Compound & Case & Theory & Density of states within about 0.4 eV of the Fermi level [states/eV per atom] \\
\hline
D019 SnTi$_3$ & Cd-on-Sn substitution (Cd$_\text{Sn}$), 1 in 6 & DFT-PBEsol & 1.192 \\